Formula  Symmetry  System  Functional  Remark  Result
PdCu2Sn4  R-3m  -  PBEsol+DMFT  -  largest long-lived d-shell local moment in the paramagnetic state 0.000 μ_B; max. d-shell μ_inst 0.685 μ_B; mass enhancement m*/m 1.003
trigonal Hg5CdS3Se3  P3m1, #156  -  N12  -  E_f -0.19 eV per atom
tetragonal Pt5AlGe (platinum aluminum germanide)  P4/mmm, #123  at the lattice parameters of Pt5InGe  r2SCAN-L  -  density of electronic states g(E) within roughly 0.2 eV on either side of the Fermi level 0.501 states/eV per atom
trigonal SnTiPtSe6 (tin titanium platinum selenide)  P312, #149  -  N12-SX  -  calculated band gap 0.83 eV
orthorhombic In2SnGeGa2Se6  Amm2, #38  -  HSE12s  -  calculated band gap 0.00 eV
orthorhombic Nb6Cr5Ni intermetallic  Immm, #71  -1.2% [001] uniaxial strain  DFT-PBEsol  -  average volume per atom 14.3 Å3/atom
triclinic Ga3Al5N8 (gallium aluminum nitride)  P1, #1  P1 configuration, 50% heteroatomic pairs  DFT (LDA)  doubtful: it includes the strain energy of another functional's geometry  energy measured from that of the Pm ordering with an unlike-pair fraction of 50% -3.332 meV atom⁻¹
trigonal GeF2O3S2  P3121, #152  -  r2SCAN+D3(BJ)  -  CBM effective mass 1.31 m_e
monoclinic CrAsS4  C2/m, #12  initial structure: C2  DFT (LDA)  -  largest local magnetic moment (spin contribution) 2.694 μ_B
Y4SiPTeSe  Imma  C2/m order with 100% unlike pairs  DFT-PBEsol  -  average volume per atom 24.5 Å3/atom
monoclinic C10H6Tl2F4N4  C2/m, #12  under 1 GPa  GLLB-SC  -  CBM effective mass 2.30 m_e
triclinic Ta3NbO10 (tantalum niobium oxide)  P1, #1  +3% [100] uniaxial strain  DFT-PBEsol  -  strain energy 5.059 meV atom⁻¹; uniaxial normal stress (compression negative) 4.741 GPa
orthorhombic Zr2Co2Ni intermetallic  Immm, #71  (001) plane strained biaxially by -0.8%  EAM (force field)  -  strain energy 1.294 meV atom⁻¹; mean in-plane stress σ_∥ (positive = tensile) -1.776 GPa
tetragonal MoCo2Pt intermetallic  P4/mmm, #123  -  SevenNet-0 (machine-learned potential)  -  bulk modulus 235 GPa
monoclinic Ta2Nb2C3 (tantalum niobium carbide)  C2/m, #12  -  PET-MAD-S 1.6 (machine-learned potential)  -  average volume per atom 12.5 Å3/atom
CS2  Cmce  at 1 GPa  HSE12s  -  calculated lowest direct band-gap energy E_dir 3.822 eV
monoclinic Y5Se7 (yttrium selenide)  C2/m, #12  -  DFT-PBEsol  -  calculated band gap 0.00 eV
tetragonal Zn5STe4  I-4, #82  -  DFT-PBEsol  -  CBM effective mass 0.10 m_e
InGa4As5  Cm  -  MACE-MPA-0 (machine-learned potential)  -  Debye temperature Θ_D from the average sound velocity 265.4 K
GeBiSe3  R-3  on the lattice of SiBiSe3  evGW@r2SCAN  -  calculated lowest direct band-gap energy E_dir 1.379 eV
hexagonal DyFe3B2 (dysprosium iron boride)  P6/mmm, #191  -  PET-OMat-S (machine-learned potential)  -  bulk modulus 179 GPa
monoclinic MnAu3Cd intermetallic  P21/m, #11  -  SevenNet-0 (machine-learned potential)  -  bulk modulus 102 GPa
PbBiPO6  P312  -  DFT (r2SCAN)  -  crystallographic density D_x 7.343 g/cm³; average nearest-neighbour interatomic distance 1.866 Å; unit-cell parameter a 5.151 Å; c-axis lattice parameter 5.347 Å; average Pb-site bond length (6 nearest neighbors) 2.564 Å
tetragonal Ta2Pb intermetallic  I4/mmm, #139  -  DFT (r2SCAN)  -  elastic stiffness constant C13 104.2 GPa; elastic stiffness constant C33 248.0 GPa; elastic stiffness constant C44 89.24 GPa; isotropic Poisson ratio (VRH) 0.284; polycrystalline P-wave velocity 4.076 km s⁻¹; speed of sound (shear waves, polycrystal) 2.238 km s⁻¹
rhombohedral Cd2CrAl3O8 (cadmium chromium aluminum oxide)  R-3m, #166  -  PBEsol+DMFT  -  largest long-lived d-shell local moment in the paramagnetic state 2.968 μ_B; max. d-shell μ_inst 3.098 μ_B
triclinic Rh2AlInO8 (rhodium aluminum indium oxide)  P-1, #2  -  PET-OMat-S (machine-learned potential)  -  bulk modulus 187 GPa
rhombohedral Hf5Tl2N3 (hafnium thallium nitride)  R-3m, #166  -  DFT-PBEsol  -  average volume per atom 15.5 Å3/atom
monoclinic Sc2TaC2 (scandium tantalum carbide)  C2/c, #15  -  hybrid DFT (HSE06)  -  Debye temperature Θ_D from the average sound velocity 567.4 K
tetragonal MnFeCo3Ni3 intermetallic  P4mm, #99  ε_biax = +3.6% in the (001) plane, all other strains zero  DFT (LDA)  -  density of electronic states g(E) within roughly 0.2 eV on either side of the Fermi level 1.289 states/eV per atom; electron spin polarization in an energy window around E_F -6.12 %; largest local magnetic moment (spin contribution) 2.644 μ_B
hexagonal HfPdBi intermetallic  P-62m, #189  -  TM  -  density of electronic states g(E) within roughly 0.2 eV on either side of the Fermi level 0.778 states/eV per atom
Heusler NbCo2Al  Fm-3m  at 4 GPa  DFT (LDA)  -  calculated band gap 0.00 eV
trigonal Sn6Pb5Si5 (tin lead silicide)  P3m1, #156  -  MACE-MPA-0 (machine-learned potential)  -  E_f 0.27 eV per atom